- interface between Ir₃In and ZrO₂: r2SCAN (remark: a learned potential made the glass) work function of the metal surface exposed by separating the interface 4.426 eV, unrelaxed work of adhesion 1.134 J m⁻²